Simulation summary

1. KH2Br in Pmmn: r2SCAN+rVV10 electron effective mass 0.57 electron masses
2. Ba₃SrMg₂Si₄O₁₄ in Cm: r2SCAN electron effective mass 0.48 electron masses
3. C16H13CuIN2P in P-1: r2SCAN+rVV10 electron effective mass 6.40 electron masses
4. S₂Cl₂ in Fdd2: r2SCAN+rVV10 electron effective mass 3.70 electron masses
5. monoclinic K₃Fe(CN)₆ in P2₁/c: r2SCAN electron effective mass 26.00 electron masses
6. RbAu(SO₄)₂ in P1̄: r2SCAN electron effective mass 20.00 electron masses
7. InGaS₃ in Cmc2₁: r2SCAN+rVV10 electron effective mass 0.26 electron masses
8. NaBaB9O15 in R3c: r2SCAN electron effective mass 0.64 electron masses
9. MgTeO4 in P21/c: r2SCAN electron effective mass 0.46 electron masses
10. (Br₅)(AsF₆) in C2/c: r2SCAN+rVV10 electron effective mass 7.60 electron masses
11. C₁₃H₁₃N₃O₆ in P1̄: r2SCAN+rVV10 electron effective mass 7.70 electron masses
12. La₄Bi₂S₉ in Pnma: r2SCAN+rVV10 electron effective mass 0.78 electron masses
13. C₁₃H₉BrOS in P2₁: r2SCAN+rVV10 electron effective mass 3.00 electron masses
14. SrMg₂Hf₂O₇ in I4/mmm: r2SCAN electron effective mass 0.58 electron masses
15. C₁₆H₁₄O₂ in P2₁2₁2: r2SCAN+rVV10 electron effective mass 3.90 electron masses
16. SrC₄O₄·3H₂O in P1̄: r2SCAN+rVV10 electron effective mass 3.60 electron masses
17. TlNbO₄ in P2/c: r2SCAN electron effective mass 0.97 electron masses
18. CsCl₂ in I4/mmm: r2SCAN+rVV10 electron effective mass 3.10 electron masses
19. Rb₂Hg₃Te₄ in Pbcn: r2SCAN+rVV10 electron effective mass 0.20 electron masses
20. NdHoH₂Cl₄ in P6̄m2: r2SCAN+rVV10 electron effective mass 3.60 electron masses
21. K₃Pb₂Cl₈ in P1̄: r2SCAN+rVV10 electron effective mass 13.00 electron masses
22. CaSiTeO₆ in P312: r2SCAN electron effective mass 0.59 electron masses
23. Cs2TlV3F12 in P-1: r2SCAN+U electron effective mass 35.00 electron masses
24. C8H10N2O4 in P-1: r2SCAN+rVV10 electron effective mass 5.90 electron masses